With r2SCAN, we obtain for a (110) slab of Ru$_{4}$FeGa$_{5}$ in P4/mmm (6.3-Å-thick slab) (remark: doubtful) a work function of 4.77 eV.
With PBEsol, we obtain for arsenic replacing sulfur (As$_\text{S}$) (site 2 of 3) in a sheet of WMoS$_{3}$Se (5.56% As-doped) (remark: doubtful) a work function of 5.47 eV.
Calculations on a (11-20)-oriented Pd2AuTe6 surface in #162 (14.2 Å film) with PBEsol yield a work function of 4.66 eV.
With HSE06, we obtain for a (100) slab of Ni$_{2}$CuIn in I$\bar{4}$m2 (7.5-Å-thick slab) a work function of 4.36 eV.
With vdW-DF3-opt1, we obtain for a (001) film of CaIn2Ir4Ge4 (about 13 Å thick (on the ordered crystal's own axes), with Pb for the outermost Ge) a work function of 4.40 eV.
With r2SCAN+D3(BJ)-ATM, we obtain for a (111) slab of Se (elemental selenium) in Pm$\bar{3}$m (16.1-Å-thick slab) a work function of 5.21 eV. Experiment gives Se (gray, P3121) a work function of 5.9 eV (listed as electronic, not thermal, work function).
With HSE06, we obtain for the (100) surface of TiTa8 in I4/mmm (19.6 Å film) a work function of 3.81 eV.
With BEEF-vdW, we obtain for a (101) slab of IrNiCu$_{4}$ in P4/mmm (10.1-Å-thick slab) a work function of 4.92 eV.